- the reaction SiH2Cl2* → SiHCl2* + H* on Ni-terminated δ-Ni2Si(100) (axes b < a < c): RPBE//rev-vdW-DF2 (remark: not checked against measurements) ΔE of reaction with adsorbates at infinite separation -0.07 eV